Calculated properties

With PBEsol, we obtain for Fe₆Al₃V₂Si [Cmmm, orthorhombic] a Hill-averaged shear modulus G_H of 140.5 GPa, an isotropic Young's modulus in the Voigt–Reuss–Hill (VRH) scheme of 351.0 GPa, a Γ-point frequency of the computational cell's topmost phonon branch of 416.7 1/cm, a mixing energy relative to Fe₂AlSi and Fe₂AlV in the P4/mmm structure of -43.03 meV/atom, a ν_VRH of 0.249 and a longitudinal wave velocity of the polycrystalline aggregate of 7.849 km/s. With MACE-MPA-0 (machine-learned potential), we obtain for CuGa3P2Te2 [P-4m2] a Hill-averaged shear modulus G_H of 28.48 GPa, an isotropic Young's modulus in the Voigt–Reuss–Hill (VRH) scheme of 73.89 GPa, an elastic constant C11 of 101.7 GPa, an elastic constant C12 of 28.60 GPa, an elastic constant C13 of 49.08 GPa and an elastic constant C33 of 90.69 GPa. With PET-OMat-S (machine-learned potential), we obtain for Ag₂SnSTe₂ [Cmc2₁, orthorhombic] a Hill-averaged shear modulus G_H of 11.60 GPa, an isotropic Young's modulus in the Voigt–Reuss–Hill (VRH) scheme of 31.69 GPa, a Γ-point frequency of the computational cell's topmost phonon branch of 263.3 1/cm, a ν_VRH of 0.366, a longitudinal wave velocity of the polycrystalline aggregate of 3.141 km/s and a S-wave velocity of the polycrystalline material of 1.444 km/s. Calculations on Cd₂Hg₃STe₄ [Cm, monoclinic] with N12 yield a Hill-averaged shear modulus G_H of 14.73 GPa, an isotropic Young's modulus in the Voigt–Reuss–Hill (VRH) scheme of 39.31 GPa, a ν_VRH of 0.334, a longitudinal wave velocity of the polycrystalline aggregate of 2.932 km/s, a S-wave velocity of the polycrystalline material of 1.462 km/s and a Debye temperature derived from elastic moduli of 152.3 K. Calculations on Sc4GeO8 [C2/m] with MACE-MPA-0+D3(BJ) (machine-learned potential) yield a Hill-averaged shear modulus G_H of 51.57 GPa, an isotropic Young's modulus in the Voigt–Reuss–Hill (VRH) scheme of 135.1 GPa, a Γ-point frequency of the computational cell's topmost phonon branch of 682.6 1/cm, a ν_VRH of 0.310, a longitudinal wave velocity of the polycrystalline aggregate of 6.796 km/s and a S-wave velocity of the polycrystalline material of 3.567 km/s. With SevenNet-0 (machine-learned potential), we obtain for GaSc2AlN4 [Pmmm] a Hill-averaged shear modulus G_H of 138.9 GPa, an isotropic Young's modulus in the Voigt–Reuss–Hill (VRH) scheme of 345.9 GPa, a ν_VRH of 0.245, a longitudinal wave velocity of the polycrystalline aggregate of 9.227 km/s, a S-wave velocity of the polycrystalline material of 5.364 km/s and a Debye temperature derived from elastic moduli of 811.0 K. Calculations on Hf₄Al₂CB [P3̄m1, trigonal] with PET-MAD-S 1.6 (machine-learned potential) yield a Hill-averaged shear modulus G_H of 85.88 GPa, an isotropic Young's modulus in the Voigt–Reuss–Hill (VRH) scheme of 205.3 GPa, an elastic constant C11 of 221.7 GPa, an elastic constant C12 of 48.60 GPa, an elastic constant C13 of 63.52 GPa and an elastic constant C33 of 215.6 GPa. Calculations on AgLiAl₂Se₄ [I4̄, tetragonal] with PBEsol yield a Hill-averaged shear modulus G_H of 17.87 GPa, an isotropic Young's modulus in the Voigt–Reuss–Hill (VRH) scheme of 47.78 GPa, an elastic constant C11 of 65.71 GPa, an elastic constant C12 of 38.81 GPa, an elastic constant C13 of 42.19 GPa and an elastic constant C33 of 60.98 GPa.